r2SCAN+rVV10 on rev-vdW-DF2 geometries gives an ordered monolayer of the carboxylic acid C8H8O2 (R-COOH → RCOO* + ½ H2, R = benzyl) on clean cobalt (0001) surface (4.76 molecules per nm², 2 per cell) (remark: not checked against measurements; uncertain by about 0.2 μB) a Δμ_spin of the ferromagnetic slab (coated − uncoated) of 0.3 μB per molecule.

r2SCAN+rVV10 on rev-vdW-DF2 geometries gives an ordered monolayer of the thiol C11H24S (R-SH → RS* + ½ H2, R = undecyl) on clean nickel (111) surface (4.81 molecules per nm², 1 per cell) (remark: not checked against measurements; uncertain by about 0.2 μB) a Δμ_spin of the ferromagnetic slab (coated − uncoated) of -0.4 μB per molecule.